Pd7InSb2As2 [I4/mmm] by r2SCAN → N_4d(EF) of Pd in states/(eV·Pd atom) 0.17, N_5s(EF) of In in states/(eV·In atom) 0.11, N_5p(EF) of In in states/(eV·In atom) 0.19, N_5s(EF) of Sb in states/(eV·Sb atom) 0.070, N_5p(EF) of Sb in states/(eV·Sb atom) 0.48, N_4s(EF) of As in states/(eV·As atom) 0.016
Sr4CaYCu4Co2O14 [C2/m] by r2SCAN+U → N_4d(EF) of Sr in states/(eV·Sr atom) 0.017, N_3d(EF) of Ca in states/(eV·Ca atom) 0.007, N_4d(EF) of Y in states/(eV·Y atom) 0.011, N_3d(EF) of Cu in states/(eV·Cu atom) 0.17, N_3d(EF) of Co in states/(eV·Co atom) 0.42, N_2p(EF) of O in states/(eV·O atom) 0.30
Ba5ZnIn4 [P4/mmm] by r2SCAN → N_5d(EF) of Ba in states/(eV·Ba atom) 0.60, N_3d(EF) of Zn in states/(eV·Zn atom) 0.004, N_5s(EF) of In in states/(eV·In atom) 0.043, N_5p(EF) of In in states/(eV·In atom) 0.93
Ti4V9 [R-3m] by r2SCAN → N_3d(EF) of Ti in states/(eV·Ti atom) 1.47, N_3d(EF) of V in states/(eV·V atom) 1.30
Ti3TaMo8 [Immm] by r2SCAN → N_3d(EF) of Ti in states/(eV·Ti atom) 0.74, N_5d(EF) of Ta in states/(eV·Ta atom) 0.50, N_4d(EF) of Mo in states/(eV·Mo atom) 0.43
Hf2InSb3 [P-4m2] by r2SCAN → N_5d(EF) of Hf in states/(eV·Hf atom) 0.54, N_5s(EF) of In in states/(eV·In atom) 0.049, N_5p(EF) of In in states/(eV·In atom) 0.26, N_5s(EF) of Sb in states/(eV·Sb atom) 0.016, N_5p(EF) of Sb in states/(eV·Sb atom) 0.21
TiV2Te6 [C2/m] by r2SCAN+rVV10 → N_3d(EF) of Ti in states/(eV·Ti atom) 0.38, N_3d(EF) of V in states/(eV·V atom) 0.86, N_5s(EF) of Te in states/(eV·Te atom) 0.010, N_5p(EF) of Te in states/(eV·Te atom) 0.29
TiWP2 [Imm2] by r2SCAN → N_3d(EF) of Ti in states/(eV·Ti atom) 0.15, N_5d(EF) of W in states/(eV·W atom) 0.13, N_3p(EF) of P in states/(eV·P atom) 0.021
Ta3VB8 [P6/mmm] by r2SCAN → N_5d(EF) of Ta in states/(eV·Ta atom) 0.58, N_3d(EF) of V in states/(eV·V atom) 1.29, N_2p(EF) of B in states/(eV·B atom) 0.11
Au4Zn4Sn [I4/m] by r2SCAN → N_5d(EF) of Au in states/(eV·Au atom) 0.075, N_3d(EF) of Zn in states/(eV·Zn atom) 0.007, N_5s(EF) of Sn in states/(eV·Sn atom) 0.064, N_5p(EF) of Sn in states/(eV·Sn atom) 0.48
Mn4Co11Ga5 [R-3m] by r2SCAN → N_3d(EF) of Mn in states/(eV·Mn atom) 0.38, N_3d(EF) of Co in states/(eV·Co atom) 0.51, N_4s(EF) of Ga in states/(eV·Ga atom) 0.021, N_4p(EF) of Ga in states/(eV·Ga atom) 0.17
YScAu2Si2 [P3m1] by r2SCAN → N_4d(EF) of Y in states/(eV·Y atom) 0.32, N_3d(EF) of Sc in states/(eV·Sc atom) 0.56, N_5d(EF) of Au in states/(eV·Au atom) 0.042, N_3p(EF) of Si in states/(eV·Si atom) 0.071
La12Fe6Sb [Im-3] by r2SCAN → N_5d(EF) of La in states/(eV·La atom) 0.88, N_4f(EF) of La in states/(eV·La atom) 0.096, N_3d(EF) of Fe in states/(eV·Fe atom) 0.64, N_5s(EF) of Sb in states/(eV·Sb atom) 0.036, N_5p(EF) of Sb in states/(eV·Sb atom) 0.19
GdAu3Al7 [R-3c] by r2SCAN → N_5d(EF) of Gd in states/(eV·Gd atom) 0.29, N_4f(EF) of Gd in states/(eV·Gd atom) 0.029, N_5d(EF) of Au in states/(eV·Au atom) 0.036, N_3p(EF) of Al in states/(eV·Al atom) 0.15
VFe4Pd [F-43m] by r2SCAN → N_3d(EF) of V in states/(eV·V atom) 0.71, N_3d(EF) of Fe in states/(eV·Fe atom) 0.44, N_4d(EF) of Pd in states/(eV·Pd atom) 0.19
Sb2Po2S [R-3m] by r2SCAN+rVV10 → N_5s(EF) of Sb in states/(eV·Sb atom) 0.00, N_5p(EF) of Sb in states/(eV·Sb atom) 0.001, N_6p(EF) of Po in states/(eV·Po atom) 0.001, N_3p(EF) of S in states/(eV·S atom) 0.001
NbRu6In5 [Cmmm] by r2SCAN → N_4d(EF) of Nb in states/(eV·Nb atom) 0.28, N_4d(EF) of Ru in states/(eV·Ru atom) 0.99, N_5s(EF) of In in states/(eV·In atom) 0.016, N_5p(EF) of In in states/(eV·In atom) 0.15
ScZr5Al2 [Pbam] by r2SCAN → N_3d(EF) of Sc in states/(eV·Sc atom) 0.86, N_4d(EF) of Zr in states/(eV·Zr atom) 1.01, N_3p(EF) of Al in states/(eV·Al atom) 0.19
antiperovskite Ba3SnO by r2SCAN+rVV10 → N_5d(EF) of Ba in states/(eV·Ba atom) 0.029, N_5s(EF) of Sn in states/(eV·Sn atom) 0.00, N_5p(EF) of Sn in states/(eV·Sn atom) 0.021, N_2p(EF) of O in states/(eV·O atom) 0.00
La2Sn3 [P4/mbm] by r2SCAN → N_5d(EF) of La in states/(eV·La atom) 0.52, N_4f(EF) of La in states/(eV·La atom) 0.11, N_5s(EF) of Sn in states/(eV·Sn atom) 0.050, N_5p(EF) of Sn in states/(eV·Sn atom) 0.26
Sc4TiRu5 [P4/mmm] by r2SCAN → N_3d(EF) of Sc in states/(eV·Sc atom) 0.39, N_3d(EF) of Ti in states/(eV·Ti atom) 0.45, N_4d(EF) of Ru in states/(eV·Ru atom) 0.57
SrAu4Cd2 [I4/mmm] by r2SCAN → N_4d(EF) of Sr in states/(eV·Sr atom) 0.38, N_5d(EF) of Au in states/(eV·Au atom) 0.038, N_4d(EF) of Cd in states/(eV·Cd atom) 0.005
Hf9Re4Fe [P6_3/mmc] by r2SCAN → N_5d(EF) of Hf in states/(eV·Hf atom) 0.60, N_5d(EF) of Re in states/(eV·Re atom) 0.53, N_3d(EF) of Fe in states/(eV·Fe atom) 0.66
SrAu2Ge2 [I4/mmm] by r2SCAN → N_4d(EF) of Sr in states/(eV·Sr atom) 0.28, N_5d(EF) of Au in states/(eV·Au atom) 0.10, N_4s(EF) of Ge in states/(eV·Ge atom) 0.046, N_4p(EF) of Ge in states/(eV·Ge atom) 0.36
YNi2Al [P6_3/mmc] by r2SCAN → N_4d(EF) of Y in states/(eV·Y atom) 0.50, N_3d(EF) of Ni in states/(eV·Ni atom) 0.34, N_3p(EF) of Al in states/(eV·Al atom) 0.54
Mo4Ir5Zn [P4/mmm] by r2SCAN → N_4d(EF) of Mo in states/(eV·Mo atom) 0.56, N_5d(EF) of Ir in states/(eV·Ir atom) 0.37, N_3d(EF) of Zn in states/(eV·Zn atom) 0.016
Y2ScAgO [P4/mmm] by r2SCAN → N_4d(EF) of Y in states/(eV·Y atom) 1.13, N_3d(EF) of Sc in states/(eV·Sc atom) 1.23, N_4d(EF) of Ag in states/(eV·Ag atom) 0.13, N_2p(EF) of O in states/(eV·O atom) 0.024
YCu8Ga4 [I4/mmm] by r2SCAN → N_4d(EF) of Y in states/(eV·Y atom) 0.88, N_3d(EF) of Cu in states/(eV·Cu atom) 0.096, N_4s(EF) of Ga in states/(eV·Ga atom) 0.054, N_4p(EF) of Ga in states/(eV·Ga atom) 0.28
In3GaBi2 [Pmc21] by r2SCAN+rVV10 → N_5s(EF) of In in states/(eV·In atom) 0.11, N_5p(EF) of In in states/(eV·In atom) 0.22, N_4s(EF) of Ga in states/(eV·Ga atom) 0.087, N_4p(EF) of Ga in states/(eV·Ga atom) 0.25, N_6s(EF) of Bi in states/(eV·Bi atom) 0.037, N_6p(EF) of Bi in states/(eV·Bi atom) 0.32
Sc4TeS2 [Cmcm] by r2SCAN → N_3d(EF) of Sc in states/(eV·Sc atom) 0.88, N_5s(EF) of Te in states/(eV·Te atom) 0.010, N_5p(EF) of Te in states/(eV·Te atom) 0.065, N_3p(EF) of S in states/(eV·S atom) 0.050
Ru2AlSi [P4/mmm] by r2SCAN → N_4d(EF) of Ru in states/(eV·Ru atom) 0.67, N_3p(EF) of Al in states/(eV·Al atom) 0.098, N_3p(EF) of Si in states/(eV·Si atom) 0.096
YPt2GaAl [I-4m2] by r2SCAN → N_4d(EF) of Y in states/(eV·Y atom) 0.68, N_5d(EF) of Pt in states/(eV·Pt atom) 0.28, N_4s(EF) of Ga in states/(eV·Ga atom) 0.062, N_4p(EF) of Ga in states/(eV·Ga atom) 0.45, N_3p(EF) of Al in states/(eV·Al atom) 0.40